DFT results

crystal	method	remark	standard deviation over sites beside voids of the energy as two hydroxyls less that as the whole molecule [eV]
one added water molecule (whole or as two hydroxyls) in amorphous In-Zn oxide (In:Zn = 5:1)	r2SCAN meta-GGA	a learned potential made the glass; not checked against measurements, and a related check on crystals missed	0.41
one added water molecule (whole or as two hydroxyls) in amorphous In-Ga-Zn oxide (In:Ga:Zn = 1:3:2)	HISS	a learned potential made the glass; not checked against measurements, and a related check on crystals missed	0.51